Computed values

Formula  Symmetry  System  Method  Calculated energy gap [eV]  lab value
NaMnCl4  Cmmm  -  PW91  0.00  -
TiSnS2Se2  P2/m  -3% biaxial strain in the (100) plane  r2SCAN+rVV10  0.00  -
NiCuSe2S2  P2/m  +0.5% uniaxial strain along [001]  PBE  0.00  -
HfZrO4  I41/a  -  PBEsol  4.23  -
HfTaN2  R3m  keeping the HfZrN2 lattice  PBEsol  0.00  -
Fe2PtNi  Pmm2  -1.5% biaxial strain in the (010) plane  WC  0.00  -
ZnCdC2O6  R-3  -  GW (G₀W₀@PBE)  5.46  -
TiO2  P3121  -  r2SCANh  4.74  TiO2 (anatase, I41/amd): band gap = 3.2 eV (bulk value)
GaAl2AsSb2  Pm  -  HSE06@PBE  1.03  -
tetragonal BaTiO3  P4mm  +1% uniaxial strain along [001]  GW (G₀W₀@PBEsol)  3.44  unstrained BaTiO3 (P4mm): band gap = 3.1 eV (single crystal)
Pb2STe  P4/nmm  -  LDA  0.31  -
MgZnF4  P-421m  -1% biaxial strain in the (001) plane  PBE  4.67  -
purple plague (AuAl2)  Fm-3m  -  r2SCAN  0.00  band gap = 0 eV (a metal, no gap)
Na2LiAs3S6  P2/m  -  HSE06  0.00  -
SrMnTiSe4  Imma  (001) biaxial strain, ε = +3%  LDA  0.00  -
K2HgO2  I4/mmm  -1% biaxial strain in the (110) plane  HSE06@PBE  3.55  -